Relaxed structures from a DFT study of the gas-phase protolysis ReCl5 + CH3OH → Re(CH3O)Cl4 + HCl

They can include metastable forms and fragments. Learned potentials proposed many of the starting structures.

A free molecule (1 C, 4 Cl, 3 H, 1 O and 1 Re atoms, triplet), relaxed in ωB97X-D3(BJ):
10
pbc="F F F"
Re 0.644 -0.705 0.817
C -0.841 1.085 -1.037
H -0.329 0.739 -1.944
H -1.802 0.566 -0.934
H -0.988 2.174 -1.065
O -0.022 0.828 0.114
Cl 1.653 0.493 2.492
Cl -0.366 -1.934 -0.868
Cl 2.618 -1.434 0.118
Cl -0.568 -1.812 2.307

A free molecule (1 C, 4 Cl, 3 H, 1 O and 1 Re atoms, singlet), relaxed in ωB97X-D3(BJ):
10
pbc="F F F"
Re 0.894 -0.326 -0.81
C -1.254 0.296 1.156
H -1.865 -0.34 1.811
H -0.655 1.002 1.746
H -1.886 0.846 0.446
O -0.384 -0.593 0.439
Cl 2.99 0.038 -0.181
Cl 1.301 -2.577 -0.922
Cl 0.346 -0.3 -2.959
Cl 0.512 1.954 -0.725

The reactants' complex (1 C, 5 Cl, 4 H, 1 O and 1 Re atoms, triplet), relaxed in ωB97X-D3(BJ):
12
pbc="F F F"
Re 1.219 0.15 -0.754
Cl 2.371 1.405 0.811
Cl 1.942 -1.751 0.193
Cl 2.724 0.455 -2.318
Cl -0.154 -1.11 -2.117
Cl -0.132 1.933 -1.154
C -1.643 -0.378 0.764
H -1.671 -1.385 0.336
H -2.139 -0.367 1.745
H -2.116 0.335 0.073
O -0.251 -0.048 0.95
H -0.15 0.762 1.472

The reactants' complex (1 C, 5 Cl, 4 H, 1 O and 1 Re atoms, triplet), relaxed in ωB97X-V:
12
pbc="F F F"
Re 1.209 0.131 -0.751
Cl 2.288 1.45 0.835
Cl 2.026 -1.731 0.222
Cl 2.733 0.469 -2.3
Cl -0.11 -1.205 -2.103
Cl -0.169 1.884 -1.231
C -1.663 -0.334 0.758
H -1.767 -1.29 0.23
H -2.097 -0.405 1.766
H -2.139 0.471 0.177
O -0.246 -0.086 0.891
H -0.066 0.644 1.506
